- Ga4AlP2As3 in R3m, (11-20) surface, 3.9 Å film: r2SCAN (remark: doubtful: it includes the strain energy of another functional's geometry) specific surface energy 0.63 J/m²
- MgZnO2 in R3m, (11-20) surface, 6.5 Å film: PBE specific surface energy 1.09 J/m²
- β-Ge3N4 (0001) surface, 7.7 Å thick film: PBEsol specific surface energy 2.16 J/m²
- C11b WSi2 (110) surface, 6.9 Å thick film: PBE specific surface energy 2.25 J/m²
- Ti2Mo3 (100) surface in C2/m, no. 12, 19.0 Å thick film: PET-MAD-S 1.6 (machine-learned potential) specific surface energy 2.58 J/m²
- SrMg2CO in P3m1, (11-20) surface, 7.5 Å film: PBEsol specific surface energy 0.87 J/m²
- NbP (110) surface in I41md, no. 109, 5.9 Å thick film: PBEsol specific surface energy 2.49 J/m²
- CdBe4S3Se2 in R3m, (11-20) surface, 3.6 Å film: r2SCAN+D4 (remark: doubtful: it includes the strain energy of another functional's geometry) specific surface energy 0.40 J/m²
- TiNiCu in I4mm, (110) surface, 6.5 Å film: EAM (force field) specific surface energy 1.61 J/m²
- rock-salt MgSe (001) surface, 13.6 Å thick film: PW91 (remark: doubtful: it includes the strain energy of another functional's geometry) specific surface energy 0.36 J/m²
- MoPb2 (0001) surface in P6222, no. 180, 12.6 Å thick film: LDA (remark: doubtful: it includes the strain energy of another functional's geometry) specific surface energy 0.88 J/m²
- ordered TaW0.5Mo0.5Si4 (010) surface in Cmm2, no. 35, 12.0 Å thick film: PET-OMat-S (machine-learned potential) specific surface energy 2.04 J/m²
- Mo2Cr (110) surface in I4/mmm, no. 139, 6.5 Å thick film: r2SCAN (remark: doubtful: it includes the strain energy of another functional's geometry) specific surface energy 3.09 J/m²
- wurtzite MgTe (10-10) surface, 11.9 Å thick film: PBEsol specific surface energy 0.33 J/m²
- MnFe2Co (11-20) surface in P3m1, no. 156, 4.9 Å thick film: MEAM (force field) (remark: doubtful: the cells may differ in a second way, such as a distortion that only some of them made, so their differences needn't come from the stated change) specific surface energy 2.09 J/m²
- TaMo5 in Cmmm, (010) surface, 20.2 Å film: EAM (force field) specific surface energy 2.08 J/m²
- rock-salt MgS (001) surface, 7.8 Å thick film: BLYP specific surface energy 0.34 J/m²
- 1T-PdTe2 (11-20) surface, 10.1 Å thick film: PET-OMAD-S (machine-learned potential) specific surface energy 0.70 J/m²
- MnFe6 (100) surface in C2/m, no. 12, 10.1 Å thick film: MEAM (force field) specific surface energy 2.32 J/m²
- rutile-type IrO2 (001) surface, 6.4 Å thick film: PBE specific surface energy 2.19 J/m²
- rhombohedral Sb in R-3m, (0001) surface, 7.3 Å film: PET-OMat-S (machine-learned potential) specific surface energy 0.17 J/m²
- ordered Ge0.5Si0.5O2 (010) surface in Cmmm, no. 65, 9.2 Å thick film: PBE+D3 (remark: doubtful: it includes the strain energy of another functional's geometry) specific surface energy 1.35 J/m²
- InGaAlAs3 in P63mc, (10-10) surface, 3.5 Å film: LDA (remark: doubtful: it includes the strain energy of another functional's geometry) specific surface energy 0.57 J/m²
- Hf3SiO8 (010) surface in Cmmm, no. 65, 9.9 Å thick film: MACE-MPA-0 (machine-learned potential) specific surface energy 0.79 J/m²